Q: What does GGA-PBE give for PtPd<sub>2</sub>NiSi<sub>2</sub>Ge<sub>2</sub> in Pm (remark: doubtful: it includes the strain energy of another functional's geometry)?
A: The enthalpy of mixing ΔH<sub>mix</sub> from the Pm end members PtPd<sub>2</sub>NiGe<sub>4</sub> and PtPd<sub>2</sub>NiSi<sub>4</sub> is 8.237 meV per atom.